DFT results

| Formula | Symmetry | Case | Functional | Work function [eV] |
|---|---|---|---|---|
| Sc3RhIn3Sn2 | P-62m | (10-10) surface, 12.7 Å film | r2SCAN+SOC | 3.8 |
| ScTi2Zn6 | P6/mmm | (10-10) surface, 19.1 Å film | r2SCAN meta-GGA | 4.6 |
| SrIrNiZn | - | (11-20) film, about 8 Å thick | r2SCAN meta-GGA | 3.8 |
| MgRuCoSi | F-43m, no. 216 | (110) facet, 12.3 Å thick layer | DFT (PBEsol) | 4.3 |